DFT-r2SCAN run on La2GdN3 (space group P-3m1) finished: density = 7.53 g/cm^3, energy above the lowest-energy combination of other phases = 27 meV/atom, E_coh per atom = 5.95 eV per atom
r²SCAN+rVV10 run on TiOTe (space group P4/nmm) finished: density = 5.97 g/cm^3, E_coh per atom = 5.42 eV per atom, total DOS at the Fermi energy = 0.418 per eV per atom
r²SCAN+rVV10 run on SBr2 (space group Fdd2) finished: density = 3.37 g/cm^3, E_coh per atom = 1.92 eV per atom
DFT-r2SCAN run on Tl2Cd2Te3 (space group Imm2) finished: enthalpy of formation = -0.45 eV per atom
DFT-r2SCAN run on LiRh2Ge (space group Fm-3m) finished: volume per atom = 12.6 Å3/atom
DFT-HSE06 run on KAuTe (space group P6_3/mmc) finished: enthalpy of formation = -0.75 eV per atom
r²SCAN+U run on SrMn5O6 (space group P31m) finished: total magnetic moment per atom = 0.00 μ_B/atom
DFT-r2SCAN run on Ta2MoO8 (space group Cm) finished: volume per atom = 13.8 Å3/atom
DFT-r2SCAN run on NbCoGe (space group P4/nmm) finished: enthalpy of formation = -0.38 eV per atom
DFT-r2SCAN run on Lu3FeO6 (space group Cm) finished: total magnetic moment per atom = 0.00 μ_B/atom
r²SCAN+U run on FeMoF6 (space group I4/m) finished: calculated minimum vertical gap between the valence and conduction bands = 1.75 eV
DFT-r2SCAN run on Sr3Ir(CN)3 (space group P6_3/m) finished: total magnetic moment per atom = 0.00 μ_B/atom